With r²SCAN, we obtain for Co2AuZn3 (Cmmm, no. 65) an unscreened Drude plasma energy of 5.98 eV, a minimum unscreened plasma energy over polarizations of 5.78 eV, a lowest plasmon excitation energy of 12.70 eV, a solar energy absorption of an opaque layer of 39 %, a fraction of daylight transmitted by a 10-nm-thick film of 24 % and a width of the hyperbolic region of 0.00 eV.
Calculations on Pd2PtTe6 (C2/m) with r2SCAN+rVV10 yield an unscreened Drude plasma energy of 3.43 eV, a minimum unscreened plasma energy over polarizations of 2.96 eV, a lowest plasmon excitation energy of 3.84 eV, an above-plasmon transparency window width of 0.00 eV, a plasmonic quality factor −ε1/ε2 at 633 nm of 0.00 and a solar energy absorption of an opaque layer of 45 %.
With r²SCAN, we obtain for CaCu4Si2 (Cmmm, no. 65) an unscreened Drude plasma energy of 6.56 eV, a minimum unscreened plasma energy over polarizations of 6.27 eV, a lowest plasmon excitation energy of 14.77 eV, a plasmonic quality factor −ε1/ε2 at 633 nm of 0.70, a solar energy absorption of an opaque layer of 35 % and a fraction of daylight transmitted by a 10-nm-thick film of 45 %.
With r²SCAN, we obtain for HfPd12Sn3 (P4/mmm, no. 123) an unscreened Drude plasma energy of 2.45 eV, a minimum unscreened plasma energy over polarizations of 2.16 eV, a plasmonic quality factor −ε1/ε2 at 633 nm of 0.16, a solar energy absorption of an opaque layer of 38 %, a fraction of daylight transmitted by a 10-nm-thick film of 15 % and a width of the hyperbolic region of 0.00 eV.
With r²SCAN, we obtain for Fe5Ni4 (I4/mmm, no. 139) an unscreened Drude plasma energy of 6.19 eV, a lowest plasmon excitation energy of 12.01 eV, a plasmonic quality factor −ε1/ε2 at 633 nm of 0.28, a solar energy absorption of an opaque layer of 34 %, a fraction of daylight transmitted by a 10-nm-thick film of 18 % and a width of the hyperbolic region of 0.00 eV.
With r²SCAN, we obtain for La3Mg2Ag3In (Amm2, no. 38) an unscreened Drude plasma energy of 2.94 eV, a minimum unscreened plasma energy over polarizations of 2.33 eV, a lowest plasmon excitation energy of 11.23 eV, a plasmonic quality factor −ε1/ε2 at 633 nm of 0.45, a solar energy absorption of an opaque layer of 38 % and a fraction of daylight transmitted by a 10-nm-thick film of 29 %.
With r²SCAN, we obtain for TbAuSn (P6_3mc, no. 186) an unscreened Drude plasma energy of 1.60 eV, a minimum unscreened plasma energy over polarizations of 1.07 eV, a lowest plasmon excitation energy of 13.38 eV, a solar energy absorption of an opaque layer of 49 %, a fraction of daylight transmitted by a 10-nm-thick film of 14 % and a width of the hyperbolic region of 0.00 eV.
With r²SCAN, we obtain for Sc5MgAg4 (P4/mmm) an unscreened Drude plasma energy of 4.53 eV, a minimum unscreened plasma energy over polarizations of 4.06 eV, a lowest plasmon excitation energy of 11.20 eV, a plasmonic quality factor −ε1/ε2 at 633 nm of 0.35, a solar energy absorption of an opaque layer of 43 % and a fraction of daylight transmitted by a 10-nm-thick film of 44 %.